First-principles data

DFT-PBEsol gives Mg3Si2(100) (P43212) (5.2 Å film) an E_vac − EF of 3.8 eV.
DFT-r2SCAN gives Ni2AuIn(10-10) (P6mm) (10.2 Å film) an E_vac − EF of 4.4 eV.
TM gives a neutral vacant cadmium site (Va_Cd) (site 7 of 7) in Cd7HgS7Se (R3m) (48-atom cell, from the pure elements) (remark: doubtful: it includes the strain energy of another functional's geometry) a formation energy of 3.9 eV.
BEEF-vdW gives Ti4Nb4Zn (I4/mmm) an electronic density of states near the Fermi level (within about 0.2 eV) of 1.274 states/eV per atom.
optB88-vdW predicts that chlorine substituting for selenium (Cl_Se) in Pb4SSeTe2 (R-3m) (1 in 4) (remark: doubtful: it includes the strain energy of another functional's geometry) has a substitution energy E_sub of -0.4 eV.
BEEF-vdW gives Ta3WMo(100) (C2/m) (13.1 Å film) (remark: doubtful: it includes the strain energy of another functional's geometry) a surface energy γ of 3.1 J m-2.
DFT-HSE06 predicts that germanium substituting for iodine (Ge_I) (site 2 of 2) in a sheet of LiInI4O12 (1 in 8) (remark: doubtful) has an E_vac − E_VBM of 7.9 eV.
r²SCAN+D3(BJ) predicts that InGa4As5 (Cm) has a hole eff. mass (directional harmonic avg.) of 0.098 m_0.
N12-SX gives Hg3STe2(100) (I-4m2) (6.7 Å film) a computed min. direct gap of 1.078 eV.
DFT-HSE06 predicts that Ti4SnPN2 (P-6m2) has a computed electronic band gap of 0.0 eV.
DFT-HSE06 gives MnAl3 (Fmmm) (remark: doubtful) a cell volume per atom of 16 Å³ per atom.
HSE03 predicts that a (111) thin film of EuPd3 (about 7 Å thick, with La for the outermost Eu) has an E_vac − EF of 3.5 eV.